{"compound": "gas-phase dissociative electron attachment e⁻ + ZnHEt → ZnH⁻ + C2H5", "method": "ωB97M-V//ωB97X-D3(BJ)", "remark": "not checked against measurements", "0 K thermochemical limit for the reaction [eV]": 2.03}
{"compound": "ionizing collision of an electron with a free IrCl₃(OH) molecule producing IrCl₂(OH) + Cl⁺ + 2e", "method": "B2GP-PLYP-D3(BJ)//ωB97X-D3(BJ)", "remark": "not checked against measurements; a ground state's spin is unsure", "0 K thermochemical limit for the reaction [eV]": 15.22}
{"compound": "gas-phase ion-pair formation e⁻ + Hf(EtCp)(NMe2)3 → Hf(NMe2)3⁺ + EtCp⁻ + e⁻", "method": "B2GP-PLYP-D3(BJ)//ωB97X-D3(BJ)", "remark": "not checked against measurements", "0 K thermochemical limit for the reaction [eV]": 7.95}
{"compound": "electron-attachment-induced fragmentation of vapor-phase SiF₂I into SiF₂⁻ and neutral I", "method": "PBE0-D3(BJ)//ωB97X-D3(BJ)", "remark": "not checked against measurements", "0 K thermochemical limit for the reaction [eV]": 0.94}
{"compound": "the gas-phase dissociative electron attachment e⁻ + GeH3Me → GeH2Me + H⁻", "method": "r2SCAN-D4//ωB97X-D3(BJ)", "remark": "not checked against measurements", "0 K thermochemical limit for the reaction [eV]": 2.80}
{"compound": "gas-phase dissociative electron attachment e⁻ + SiMe3(CF3) → SiMe3⁻ + CF3", "method": "r2SCAN-D4//ωB97X-D3(BJ)", "remark": "not checked against measurements", "0 K thermochemical limit for the reaction [eV]": 3.01}
{"compound": "gas-phase dissociative ionization e⁻ + SiMe3(CF3) → SiMe3⁺ + CF3 + 2 e⁻", "method": "ωB97M-V//ωB97X-D3(BJ)", "remark": "not checked against measurements", "0 K thermochemical limit for the reaction [eV]": 10.20}
{"compound": "dissociation of an isolated GeOBr molecule into GeO and Br⁻ upon capture of a free electron", "method": "r2SCAN-D4//ωB97X-D3(BJ)", "remark": "not checked against measurements", "0 K thermochemical limit for the reaction [eV]": -2.10}
{"compound": "electron-impact ion-pair formation from gas-phase SiH(OH)₂ giving Si(OH)₂⁺ and H⁻", "method": "B2GP-PLYP-D3(BJ)//ωB97X-D3(BJ)", "remark": "not checked against measurements", "0 K thermochemical limit for the reaction [eV]": 10.19}
{"compound": "gas-phase dissociative ionization e⁻ + Ir(MeCp)(chd) → Ir(MeCp)⁺ + chd + 2 e⁻", "system": "chd: 1,3-cyclohexadiene", "method": "PBE0-D3(BJ)//ωB97X-D3(BJ)", "remark": "not checked against measurements", "0 K thermochemical limit for the reaction [eV]": 11.17}
{"compound": "the gas-phase ion-pair formation e⁻ + POCl2 → POCl⁺ + Cl⁻ + e⁻", "method": "PBE0-D3(BJ)//ωB97X-D3(BJ)", "remark": "not checked against measurements", "0 K thermochemical limit for the reaction [eV]": 9.24}
{"compound": "gas-phase dissociative ionization e⁻ + Ru(Me-amd)(CO) → Ru(CO)⁺ + Me-amd + 2 e⁻", "system": "Me-amd: N,N'-dimethylacetamidinato", "method": "ωB97M-V//ωB97X-D3(BJ)", "remark": "not checked against measurements", "0 K thermochemical limit for the reaction [eV]": 10.82}